formula; system; theory; computed smallest direct gap [eV]
KF; (001) film, about 14 Å thick; HSE06@PBE; 7.112